Computed values

Ga3ZnZr2 (R-3m), Ti_Zr, 1 in 8; HSE06; density of states within about 0.4 eV of the Fermi level: 0.386 states/eV per atom
Cd4AsSe2I (I-42m), Te_Se, 1 in 8; r²SCAN+D3(BJ)-ATM; substitution energy: 0.4 eV
Rb3O4F (I4/mmm), (110) surface, 11.4 Å film; HSE06; ionization energy: 4.0 eV
YRhSb (F-43m); N12; elastic constant C44: 36.33 GPa; Poisson's ratio (Hill average): 0.322; longitudinal speed of sound in a polycrystal: 4.599 km/s; transverse speed of sound in a polycrystal: 2.358 km/s; elastic Debye temperature: 279.2 K